First-principles data

With DD-PBE0 on HSE06 geometries, we obtain for the Ni(Hf) defect in monoclinic hafnium dioxide (charge 0, spin 1, about C1 symmetry, nucleus: O with 1 Ni at 1.86 Å and 2 Hf at 2.05 to 2.12 Å, 1.86 Å from the atom with the most spin) (remark: the ground state is unsure) an a_iso(¹⁷O) of -3.95 MHz, a ¹⁷O anisotropic HFCC A_aniso (A∥ = A_iso + 2A_aniso) of 2.73 MHz, a ¹⁷O quadrupole coupling constant of -5.97 MHz and a spin density integrated over the atom's Voronoi cell of -0.025 electrons.

Calculations on a C(Al)-v(Al) pair in corundum (aluminium oxide) (charge +3, spin 5/2, about C1 symmetry, nucleus: O with 4 Al at 1.86 to 2.08 Å, 2.43 Å from the atom with the most spin) with r²SCAN on HSE06 geometries (remark: in a test radical the isotropic part was over 25% off the all-electron value) yield an a_iso(¹⁷O) of -6.31 MHz and a ¹⁷O anisotropic HFCC A_aniso (A∥ = A_iso + 2A_aniso) of -6.02 MHz.

Calculations on the v(Si) defect in alpha-quartz silicon dioxide (charge -3, spin 1/2, about C1 symmetry, nucleus: O with 2 Si at 1.61 to 1.62 Å, part of the defect, 3.55 Å from the atom with the most spin) with DD-PBE0 on HSE06 geometries (remark: HSE06, which gave the structure, may spread the hole too far) yield an a_iso(¹⁷O) of 0.12 MHz, a ¹⁷O anisotropic HFCC A_aniso (A∥ = A_iso + 2A_aniso) of -0.18 MHz, a ¹⁷O quadrupole coupling constant of -6.14 MHz and a spin density integrated over the atom's Voronoi cell of -0.001 electrons.